Simulation summary

We ran HSE06 ΔSCF on r2SCAN+rVV10 geometries on an O atom (bonded to N) of intact adsorbed N2O on clean Si(100)-p(2×2) with buckled dimers (adsorbed at an areal density of 0.85/nm²) (remark: at best metastable, as a reacted form is lower; less sure, as electrons probably drifted into a level that the hole pulls down) and found that its O 1s binding energy (referenced to the vacuum level of the adsorbate-free surface, calibrated to one measured line) is 535.68 eV.